| compound | space group | system | functional | remark | result |
|---|---|---|---|---|---|
| wurtzite-type AlN with zinc substituted on 16.7% and zirconium on 16.7% of the cation sites | - | film orientation (0001), 0% biaxial strain, Al32Zn8Zr8N48 simulation cell, one quasi-random structure | DFT-PBEsol | not checked against measurements | basal-plane static dielectric constant at fixed strain 10.69; εzz (static, z ∥ c) at constant strain 14.91 |
| amorphous InGaZnO4 (cooled at 3 K/ps) | - | O atom (bonded to 1 In, 1 Ga and 2 Zn; 3.60 Å from the defect) at an O vacancy (charge +2; the missing O was bonded to 1 In and 2 Ga; nearest metals Ga at 2.2 Å, In at 2.5 Å, Ga at 2.7 Å, Ga at 3.2 Å and In at 3.7 Å) | DFT-r2SCAN | not checked against measurements; a learned potential made the glass; includes a lasting rearrangement of the glass; without the cell's charged background, about 0.2 eV higher per unit of positive charge; with the core hole its sign may differ | initial-state O 1s binding energy relative to the average for oxygen in the defect-free film 0.12 eV; initial-state O 1s core-level shift (CLS) from the same atom's binding energy in the pristine structure -0.08 eV |
| Ru (elemental ruthenium) | P6_3/mmc, hexagonal | Br_Ru center | PBEsol + defect scattering theory | - | isotropic average of the dilute-limit defect resistivity per at.% 10.4 μΩ cm per at.% |
| gas-phase ligand-exchange reaction BBr3 + AlH3 → BHBr2 + AlH2Br | - | - | transition-state theory with Eckart tunneling on ωB97M-V//ωB97X-D3(BJ) | not checked against measurements; in ωB97M-V at 300 °C it's limited by collisions, so only an upper bound; overstated, as the saddle lies below the reactants | log10 P_rxn (per collision, T = 100 °C, high-pressure limit) 0.0; log10 P_rxn (per collision, T = 200 °C, high-pressure limit) 0.0; log10 P_rxn (per collision, T = 300 °C, high-pressure limit) 0.0; log10 P_rxn (per collision, T = 400 °C, high-pressure limit) 0.0 |
| the gas-phase dissociative ionization e⁻ + CFClBrI → CFClI⁺ + Br + 2 e⁻ | - | - | B2GP-PLYP-D3(BJ)//ωB97X-D3(BJ) | this method's mean absolute error is over its lab check's limit | minimum energy thermochemically required for the reaction at 0 K 10.28 eV |
| aqueous cleavage of the Ge-Ge bond of Ge(OGeH3)3-GeH3 (a cluster model of germanium under its native oxide) by water | - | +3 explicit H2O, pure H2O, associative | ωB97M-V/C-PCM//B3LYP-D4 | this method missed its lab check; in ωB97M-V/SMD it lies below a neighboring minimum, so is no barrier from that side | ΔG‡(TS1) relative to separated reactants (Ge–O formation + 2 H transfers, 25 °C) 89.5 kJ mol⁻¹ |
| GaNi2Lu6 | Immm, orthorhombic | r2SCAN-relaxed structure, a < b < c | r²SCAN+SOC | - | areal ballistic conductance for transport normal to the (001) plane 0.163 ×10¹⁵ S/m²; areal ballistic conductance for transport normal to the (100) plane 0.248 ×10¹⁵ S/m²; areal ballistic conductance for transport normal to the (010) plane 0.201 ×10¹⁵ S/m²; areal ballistic conductance for transport normal to the (110) plane 0.225 ×10¹⁵ S/m²; areal ballistic conductance for transport normal to the (101) plane 0.215 ×10¹⁵ S/m²; areal ballistic conductance for transport normal to the (011) plane 0.186 ×10¹⁵ S/m² |
| appearance of I⁺ from gaseous BaI2 under electron impact (co-products: BaI + 2 e⁻) | - | - | PBE0-D3(BJ)//ωB97X-D3(BJ) | not checked against measurements | minimum energy thermochemically required for the reaction at 0 K 14.12 eV |